DFT results

Formula  Symmetry  Case  Theory  Result
tetragonal Nb5Ir4Pd  No. 123  +2% uniaxial strain along [001]  DFT-PBEsol  density of states N(E) averaged over approximately E_F ± 0.2 eV 0.848 states/eV per atom; E_strained − E_unstrained 5.800 meV per atom; σ (uniaxial, tension positive) 6.125 GPa
rhombohedral Bi8Te3  No. 166  -1.5% biaxial strain in the (0001) plane, other dimensions held  DFT-r2SCAN  average nearest-neighbor distance ⟨d_NN⟩ 3.073 Å; shortest Bi–neighbor distance in the first coordination shell 3.040 Å; maximum first-shell bond length around bismuth 3.257 Å